Crystal; Space group; System; Functional; Remark; ⟨vF⟩ [×10⁵ m/s]
TaNi2; I4/mmm; r2SCAN structure; HSE06 hybrid DFT; the lattice has imaginary phonons at 295 K in one or more functionals; 6.36
CaRh2Ge2; No. 139; relaxed using the r2SCAN functional; HSE06 hybrid DFT; -; 8.64
ZrRu3C; Pm-3m; r2SCAN structure; LAK; -; 5.76
Ti2Rh; No. 139; relaxed using the r2SCAN functional; r²SCAN+SOC; -; 4.88